Calculated properties

SnAg2F6 (P-31m)
functional: SevenNet-0 (machine-learned potential)
volume: 16.3 Å³ per atom

Au5Ag3 (I4/mmm), +2% biaxial strain parallel to (110)
functional: EAM (force field)
volume: 16.9 Å³ per atom

AlGaP2 (P-4m2), +1% biaxial strain parallel to (001)
functional: SevenNet-l3i5 (machine-learned potential)
volume: 21.0 Å³ per atom

Nb2TaC3 (Cmmm)
functional: MACE-MPA-0 (machine-learned potential)
volume: 11.3 Å³ per atom

Pb2SeS (P4mm)
functional: vdW-DF
volume: 30.9 Å³ per atom

BiSb3Se2Te4 (Cm), +0.8% biaxial strain parallel to (001)
functional: GGA-PBEsol
volume: 30.8 Å³ per atom

In2SeS (P-6m2), +1.5% biaxial strain parallel to (0001)
functional: PBE+D3(BJ)
volume: 28.5 Å³ per atom

W5MoN6 (P-6m2), +0.5% biaxial strain in the (0001) plane
functional: PET-OMat-S (machine-learned potential)
volume: 10.4 Å³ per atom